First-principles data

Ti$_5$TaO$_{12}$ in C2/m, monoclinic, neutral O-site vacancy (site 2 of 5), 36-atom supercell, elemental reference states by PBEsol -> defect formation enthalpy ΔH$_f$ 5.63 eV
AlGa$_3$P$_2$As$_2$ in Fmm2, orthorhombic, Sn atom occupying a P lattice site, site fraction 1/8 by HSE06 -> calculated width of the largest electronic gap close to E$_F$ 1.153 eV, calculated HOMO-LUMO gap 0.000 eV